{"formula": "InCl2Br", "sg": "C2/m", "case": "shear strain of +1.5% between the [010] and [001] directions", "xc": "LAK", "computed smallest direct gap [eV]": 4.154}